Simulation summary

| formula | space group | method | remark | formation energy [eV per atom] |
|---|---|---|---|---|
| Bi1 Li2 Nb1 O6 | R3, rhombohedral | RPBE | doubtful: it includes the strain energy of another functional's geometry | -1.7 |
| C1 Hf2 Mo2 N1 | Cmmm, orthorhombic | PW91 | doubtful: it includes the strain energy of another functional's geometry | -0.7 |
| Li2Ca2PAs | Pmm2 | PBE | - | -0.9 |
| Pt1 Te1 | P6<sub>3</sub>/mmc, hexagonal | PBEsol | doubtful: it includes the strain energy of another functional's geometry | -0.1 |
| Zr3Cr2Ga6 | Pmmn | PBE | - | -0.4 |
| F6 Mn1 Na1 V1 | P4<sub>2</sub>nm, tetragonal | PBE+U | - | -3.1 |
| C1 Cd3 Se1 | Pmmm, orthorhombic | PBE | - | 0.5 |
| Bi2 Co3 S2 | C2/m, monoclinic | SevenNet-0 (machine-learned potential) | - | -0.2 |
| Al3 Au1 La1 | I4mm, tetragonal | r2SCAN | - | -0.7 |
| Cd1 Sc1 V1 | I4mm, tetragonal | AM05 | doubtful: it includes the strain energy of another functional's geometry | 0.1 |
| Ni3Pd | P-6m2 | PBEsol | - | 0.1 |
| Al1 Ga1 In2 Se6 | P-6m2, hexagonal | PBE | - | -0.5 |